DFT results

Mg4Ni3Pd [R-3m]; r²SCAN; Re εr at 633 nm wavelength -7.7; imaginary permittivity ε″ at 633 nm 12